Calculated properties

| Formula | Space group | Functional | Result |
|---|---|---|---|
| LiVO(PO4) | Pnma | r2SCAN+U | B/G 1.73; longitudinal sound velocity 7.62 km/s; S-wave velocity V_S 4.36 km/s; average sound velocity 4.84 km/s; Debye characteristic temperature 659 K; minimum lattice thermal conductivity 1.9 W m-1 K-1 |
| Cu2AgAl | Pmmn | DFT-r2SCAN | average partial charge on copper by Bader partitioning -0.35 e; average partial charge on silver by Bader partitioning -0.71 e; average partial charge on aluminum by Bader partitioning 1.41 e |